{"compound": "Nb4C3Sb2", "space_group": "R-3m, rhombohedral", "method": "r²SCAN+rVV10", "computed bandgap [eV]": 0.00}
{"compound": "Zr3O", "space_group": "P6_322, hexagonal", "method": "r2SCAN meta-GGA", "computed bandgap [eV]": 0.00}
{"compound": "KCuSe2", "space_group": "P4/mbm, tetragonal", "method": "HSE06 hybrid DFT", "computed bandgap [eV]": 1.05}
{"compound": "Ga4AlN5", "space_group": "I-4m2, tetragonal", "method": "an optimally tuned hybrid with spin-orbit coupling", "computed bandgap [eV]": 3.87, "measured": "Al0.2Ga0.8N (alloy, P63mc): optical gap = 3.88 eV (film, 298 K, n-type, on sapphire, transmission cut-off near 320 nm, optical transmission)"}